Computed values

formula  theory  result
step in which adsorbed CH₂CH and adsorbed O react to give adsorbed C₂H₂ and adsorbed OH on Cu(111)  rev-vdW-DF2  C-H distance in the transition state (breaking bond) 1.35 Å; H-O distance in the transition state (forming bond) 1.31 Å; magnitude of the transition state's imaginary frequency (rigid slab) 1428 cm-1; net Bader charge on the adsorbate in the transition state -1.22 e; zero-point correction to the forward barrier -0.15 eV
surface reaction CH₃N(CH₃)CH₂C(CH₃)O* → CH₃N(CH₃)CH₂C(CH₂)O* + H* on the Ni-terminated δ-Ni₂Si(100) surface (axes b < a < c)  rev-vdW-DF2  C-H distance in the transition state (breaking bond) 1.55 Å; magnitude of the transition state's imaginary frequency (rigid slab) 923 cm-1; net Bader charge on the adsorbate in the transition state -0.83 e; zero-point correction to the forward barrier -0.12 eV